DFT results

Task: estimate the TASK result for Ba2 Cu1 O4 Sc1 (P4/mmm, tetragonal).
Answer: calculated smallest vertical gap minus fundamental gap at the TASK level 0.06 eV

Task: estimate the TASK result for Al1 Ga1 Mg1 S4 (I-4, tetragonal).
Answer: calculated smallest vertical gap minus fundamental gap at the TASK level 0.20 eV

Q: What does TASK give for Ag2 Mg1 Si1 Te4 (I-4, tetragonal)?
A: The calculated smallest vertical gap minus fundamental gap at the TASK level is 0.04 eV.

Q: What does TASK give for ZnGaAlO4 (Imma)?
A: The calculated smallest vertical gap minus fundamental gap at the TASK level is 0.04 eV.

Task: estimate the TASK result for Ba1 Cu2 O2 (I4_1/amd, tetragonal).
Answer: calculated smallest vertical gap minus fundamental gap at the TASK level 0.00 eV

Q: What does TASK give for Ga1 O4 Sb1 (Cmmm, orthorhombic)?
A: The calculated smallest vertical gap minus fundamental gap at the TASK level is 0.00 eV.

Q: What does TASK give for Ba3 Lu4 O9 (R3, rhombohedral)?
A: The calculated smallest vertical gap minus fundamental gap at the TASK level is 0.08 eV.

Q: What does TASK give for O6 Sc3 Y1 (P2_1/m, monoclinic)?
A: The calculated smallest vertical gap minus fundamental gap at the TASK level is 0.00 eV.